hexagonal Dy2Zn17 [P63/mmc] | r2SCAN meta-GGA | mean atoms-in-molecules (AIM) basin volume for Dy: 17.5 Å³ | mean atoms-in-molecules (AIM) basin volume for Zn: 15.1 Å³
triclinic C16H12F3NO2 [P-1] | r2SCAN+rVV10 | mean atoms-in-molecules (AIM) basin volume for C: 10.2 Å³ | mean atoms-in-molecules (AIM) basin volume for H: 6.4 Å³ | mean atoms-in-molecules (AIM) basin volume for O: 16.8 Å³ | mean atoms-in-molecules (AIM) basin volume for N: 7.4 Å³ | mean atoms-in-molecules (AIM) basin volume for F: 15.3 Å³
tetragonal Sc4O5 [I4/m] | r2SCAN meta-GGA | mean atoms-in-molecules (AIM) basin volume for Sc: 9.0 Å³ | mean atoms-in-molecules (AIM) basin volume for O: 13.7 Å³
Sc4GeTe2Se [P2/m] | r2SCAN meta-GGA | mean atoms-in-molecules (AIM) basin volume for Sc: 12.0 Å³ | mean atoms-in-molecules (AIM) basin volume for Ge: 31.9 Å³ | mean atoms-in-molecules (AIM) basin volume for Te: 37.2 Å³ | mean atoms-in-molecules (AIM) basin volume for Se: 30.4 Å³
orthorhombic Ca5VN5 [Pbcm] | r2SCAN meta-GGA | mean atoms-in-molecules (AIM) basin volume for Ca: 13.1 Å³ | mean atoms-in-molecules (AIM) basin volume for V: 8.2 Å³ | mean atoms-in-molecules (AIM) basin volume for N: 18.8 Å³
trigonal La2MgCu3 [P-3m1] | r2SCAN meta-GGA | mean atoms-in-molecules (AIM) basin volume for La: 23.3 Å³ | mean atoms-in-molecules (AIM) basin volume for Mg: 8.0 Å³ | mean atoms-in-molecules (AIM) basin volume for Cu: 25.1 Å³
tetragonal LaSc5Ag4 [P4/mmm] | r2SCAN meta-GGA | mean atoms-in-molecules (AIM) basin volume for La: 35.9 Å³ | mean atoms-in-molecules (AIM) basin volume for Sc: 14.1 Å³ | mean atoms-in-molecules (AIM) basin volume for Ag: 28.8 Å³
rhombohedral CrIrF6 [R-3] | r2SCAN+U | mean atoms-in-molecules (AIM) basin volume for Cr: 7.5 Å³ | mean atoms-in-molecules (AIM) basin volume for Ir: 13.5 Å³ | mean atoms-in-molecules (AIM) basin volume for F: 12.3 Å³
tetragonal KLaS4 [P4/nbm] | r2SCAN+rVV10 | mean atoms-in-molecules (AIM) basin volume for K: 21.1 Å³ | mean atoms-in-molecules (AIM) basin volume for La: 20.4 Å³ | mean atoms-in-molecules (AIM) basin volume for S: 26.8 Å³
tetragonal Ti8ON4 [P-4m2] | r2SCAN meta-GGA | mean atoms-in-molecules (AIM) basin volume for Ti: 11.7 Å³ | mean atoms-in-molecules (AIM) basin volume for O: 10.1 Å³ | mean atoms-in-molecules (AIM) basin volume for N: 11.5 Å³
triclinic In12Ga6Bi [P-1] | r2SCAN meta-GGA | mean atoms-in-molecules (AIM) basin volume for In: 26.2 Å³ | mean atoms-in-molecules (AIM) basin volume for Ga: 21.8 Å³ | mean atoms-in-molecules (AIM) basin volume for Bi: 34.2 Å³
BaMnF5 [C2/c] | r2SCAN+U | mean atoms-in-molecules (AIM) basin volume for Ba: 23.2 Å³ | mean atoms-in-molecules (AIM) basin volume for Mn: 7.7 Å³ | mean atoms-in-molecules (AIM) basin volume for F: 13.9 Å³
cubic Ag3InTiTe4 [P-43m] | r2SCAN+rVV10 | mean atoms-in-molecules (AIM) basin volume for Ag: 25.8 Å³ | mean atoms-in-molecules (AIM) basin volume for In: 33.5 Å³ | mean atoms-in-molecules (AIM) basin volume for Ti: 12.4 Å³ | mean atoms-in-molecules (AIM) basin volume for Te: 42.0 Å³
orthorhombic Sr2YIn3 [Cmmm] | r2SCAN meta-GGA | mean atoms-in-molecules (AIM) basin volume for Sr: 21.3 Å³ | mean atoms-in-molecules (AIM) basin volume for Y: 19.6 Å³ | mean atoms-in-molecules (AIM) basin volume for In: 40.9 Å³
tetragonal Sc2AuAl2 [P4/mbm] | r2SCAN meta-GGA | mean atoms-in-molecules (AIM) basin volume for Sc: 12.6 Å³ | mean atoms-in-molecules (AIM) basin volume for Au: 35.4 Å³ | mean atoms-in-molecules (AIM) basin volume for Al: 17.6 Å³
rhombohedral Mg2Rh3Sn2 [R3m] | r2SCAN meta-GGA | mean atoms-in-molecules (AIM) basin volume for Mg: 5.7 Å³ | mean atoms-in-molecules (AIM) basin volume for Rh: 22.4 Å³ | mean atoms-in-molecules (AIM) basin volume for Sn: 21.6 Å³